Crystal	System	Method	Remark	Energy (enthalpy) relative to AcBbA BcCaB stacking [meV per unit cell]
bilayer of α-In2Se3-type In2S3 (fourfold side down) on α-In2Se3-type In2S3 (fourfold side up) in AcBbA AbBcA stacking	under a normal load of 2 GPa, stacking sequence read from the bottom, uppercase = anion	HSE06-D3(BJ) on r²SCAN+rVV10 geometries	not checked against measurements; a layer's own planes slip at some shifts, so it may keep its form only by symmetry; sensitive to the layer spacing, which this method didn't relax	246.08